PBE run on CrAlBr6, sheet finished: net magnetic moment μ = 0.38 μB/atom
PBE run on BaPbRu2O6 [No. 121] finished: net magnetic moment μ = 0.38 μB/atom